Calculated properties

N_O near the a-Al₂O₃/a-InGa₃Zn₂O₈ interface, site in the amorphous InGa₃Zn₂O₈ film, 1.1 Å off interface 1, bonds to 2 gallium and 1 indium / HSE06 (remark: one site in one model; the glass itself may hold the carrier; includes a wider rearrangement of the stack; not converged with the cell's size; this method missed its lab check; includes rebonding) / energy of the vertical +3 → +2 charge transition level measured from the valence band edge of amorphous InGa₃Zn₂O₈: 3.60 eV / lattice relaxation energy following the vertical +3 → +2 transition: 1.61 eV / energy of the vertical +2 → +3 charge transition level measured from the valence band edge of amorphous InGa₃Zn₂O₈: 0.11 eV / lattice relaxation energy following the vertical +2 → +3 transition: 1.87 eV / ΔQ between the relaxed geometries of charge states +3 and +2: 10.7 amu^½ Å